DFT results

gaseous Ga2(C3H7S)6 (C3H7S has SMILES CC(C)[S-]), from the crystal with space group P-1, 1 formula unit per primitive cell, hypothetical packing copied from the Al analogue, an ordered model of a disordered crystal by rev-vdW-DF2 -> lowest harmonic wavenumber 9 cm-1
gaseous Ni(C4H10O2PS2)2 (C4H10O2PS2 has SMILES CCOP(=S)([S-])OCC), from the crystal with space group P21/c, 2 formula units per primitive cell by rev-vdW-DF2 -> lowest harmonic wavenumber 8 cm-1
gaseous AuC10H17N2, the monomer of Au2(C10H17N2)2 (C10H17N2 has SMILES CC1(C)CC2CC(C)(C)[N-]C2=N1), from the crystal with space group Pbca, 4 formula units per primitive cell by rev-vdW-DF2 -> lowest harmonic wavenumber 55 cm-1